InAlSb2 (I-42d, #122), missing antimony atom (V_Sb) / DD-RSH-CAM / (1+/1-) level relative to the valence band maximum: 0.64 eV / (1+/1-) level's depth below the conduction band minimum: 0.78 eV / (1-/3-) level relative to the valence band maximum: 1.14 eV / (1-/3-) level's depth below the conduction band minimum: 0.28 eV
Cr6RuSi (Pm-3, #200) / r²SCAN+SOC / orbital moment μL of Cr with magnetisation parallel to [111]: -0.006 μB / orbital moment μL of Cr with magnetisation parallel to [2 −1 −1]: -0.005 μB
Co2NiPdN (P4/mmm) / r²SCAN+SOC / Pd orbital magnetic moment (spin quantization axis along a): 0.029 μB
LaMg2Co (Cmcm, #63) / r²SCAN+SOC / anisotropy constant K: 0.051 MJ/m³ / magneto-crystalline anisotropy energy E_MCA: 0.029 meV per magnetic atom
SrMgAu2Ge2 (P-3m1, #164), recoil-free γ-ray resonance absorption by gold-197 / r²SCAN / Au quadrupole splitting: 2.44 mm/s / principal EFG component Vzz at the Au site: 23.0 ×10²¹ V/m² / EFG asymmetry parameter η at the Au site: 0.00
MnNi2PdN (P4/mmm) / r²SCAN+SOC / orbital magnetic moment of manganese with spins along c: 0.011 μB / orbital magnetic moment of palladium with spins along c: 0.028 μB / Mn orbital magnetic moment (spin quantization axis along a): 0.006 μB
Cu2MgSnTe4 (I-4, #82), fluorine on the tellurium site (F_Te) / HSE06 (remark: further charges may be stable) / (1+/1-) level relative to the valence band maximum: 0.32 eV / (1+/1-) level's depth below the conduction band minimum: 0.40 eV
BaCoPdSb2 (P4/nmm) / r²SCAN+SOC / orbital magnetic moment of cobalt with spins along [0 1 0.44]: 0.108 μB